Simulation summary

Mn3Ni5As4 (Pm) was studied in r2SCAN, where its largest atomic moment equals 3.79 μB, its magnetisation equals 0.00 T, its size of the spin polarisation at Fermi level equals 0.0 % and its lead of parallel spins over the best other order equals -12 meV per magnetic atom. Within r2SCAN+rVV10, Al2FeS4 (P-3m1) (remark: the magnetic order is undecided) is found to have a largest atomic moment of 3.47 μB.